Simulation summary

1. InGaAsSb(11-20) (space group No. 156), 8.7 Å thick: GGA-PBEsol ionization energy 4.91 eV